When Ga₃Ag₅ (Pmm2, No. 25) is calculated with DFT (r2SCAN), the unscreened Drude ħω_p is 7.34 eV, the minimum Drude plasma frequency over polarization directions is 6.91 eV, the lowest plasmon frequency is 9.42 eV, the Q_LSP (−ε′/ε″) at 633 nm is 1.5, the solar absorptance at zero transmittance is 19 % and the daylight transmittance of a 10 nm film is 22 %.
We ran r²SCAN+U on Mn₄Cu₃EuO₁₂ (Im3̄, No. 204) and found that its unscreened Drude ħω_p is 1.96 eV, its solar absorptance at zero transmittance is 74 %, its daylight transmittance of a 10 nm film is 65 % and its average interband contribution to Im(ε) in the 800–2500 nm range is 1.8.
When Zn₂PdCa (Pnma, No. 62) is calculated with DFT (r2SCAN), the unscreened Drude ħω_p is 4.06 eV, the minimum Drude plasma frequency over polarization directions is 3.59 eV, the lowest plasmon frequency is 7.88 eV, the Q_LSP (−ε′/ε″) at 633 nm is 0.64, the solar absorptance at zero transmittance is 34 % and the daylight transmittance of a 10 nm film is 32 %.
When ordered Zr₀.₅Ti₀.₅As (P6̄m2, No. 187) is calculated with DFT (r2SCAN), the unscreened Drude ħω_p is 2.49 eV, the minimum Drude plasma frequency over polarization directions is 1.90 eV, the lowest plasmon frequency is 18.80 eV, the Q_LSP (−ε′/ε″) at 633 nm is 0.02, the solar absorptance at zero transmittance is 47 % and the daylight transmittance of a 10 nm film is 33 %.
We ran DFT (r2SCAN) on LaScAgGa (F-43m) and found that its unscreened Drude ħω_p is 2.55 eV, its lowest plasmon frequency is 12.23 eV, its Q_LSP (−ε′/ε″) at 633 nm is 0.11, its solar absorptance at zero transmittance is 46 %, its daylight transmittance of a 10 nm film is 33 % and its average interband contribution to Im(ε) in the 800–2500 nm range is 37.
When AlAu₃Y₄ (Pmm2, No. 25) is calculated with DFT (r2SCAN), the unscreened Drude ħω_p is 2.93 eV, the minimum Drude plasma frequency over polarization directions is 1.69 eV, the lowest plasmon frequency is 12.75 eV, the Q_LSP (−ε′/ε″) at 633 nm is 0.53, the solar absorptance at zero transmittance is 40 % and the daylight transmittance of a 10 nm film is 38 %.
When NiZr₂Si (P2₁/m, No. 11) is calculated with DFT (r2SCAN), the unscreened Drude ħω_p is 3.31 eV, the minimum Drude plasma frequency over polarization directions is 2.74 eV, the lowest plasmon frequency is 16.99 eV, the Q_LSP (−ε′/ε″) at 633 nm is 0.06, the solar absorptance at zero transmittance is 45 % and the daylight transmittance of a 10 nm film is 33 %.
When Y2Zn5Ga3 (P-4m2) is calculated with DFT (r2SCAN), the unscreened Drude ħω_p is 5.22 eV, the minimum Drude plasma frequency over polarization directions is 5.05 eV, the lowest plasmon frequency is 13.65 eV, the Q_LSP (−ε′/ε″) at 633 nm is 0.10, the solar absorptance at zero transmittance is 39 % and the daylight transmittance of a 10 nm film is 20 %.
We ran DFT (r2SCAN) on Pd₄YCa (F4̄3m, No. 216) and found that its unscreened Drude ħω_p is 3.85 eV, its lowest plasmon frequency is 8.28 eV, its Q_LSP (−ε′/ε″) at 633 nm is 0.26, its solar absorptance at zero transmittance is 40 %, its daylight transmittance of a 10 nm film is 27 % and its average interband contribution to Im(ε) in the 800–2500 nm range is 40.
We ran DFT (r2SCAN) on Sc4Ir2CuZn (R-3m) and found that its unscreened Drude ħω_p is 4.92 eV, its lowest plasmon frequency is 13.74 eV, its Q_LSP (−ε′/ε″) at 633 nm is 0.04, its solar absorptance at zero transmittance is 45 %, its daylight transmittance of a 10 nm film is 44 % and its width of the hyperbolic region is 0.00 eV.
We ran DFT (r2SCAN) on Zn₂Ag₃Y (P6₃/mmc, No. 194) and found that its unscreened Drude ħω_p is 5.73 eV, its minimum Drude plasma frequency over polarization directions is 5.68 eV, its lowest plasmon frequency is 9.55 eV, its Q_LSP (−ε′/ε″) at 633 nm is 1.5, its solar absorptance at zero transmittance is 27 % and its daylight transmittance of a 10 nm film is 39 %.
When ZnPd₂Mg₃Y₃ (P6̄2m, No. 189) is calculated with DFT (r2SCAN), the unscreened Drude ħω_p is 3.92 eV, the minimum Drude plasma frequency over polarization directions is 2.90 eV, the lowest plasmon frequency is 12.03 eV, the Q_LSP (−ε′/ε″) at 633 nm is 0.50, the solar absorptance at zero transmittance is 34 % and the daylight transmittance of a 10 nm film is 29 %.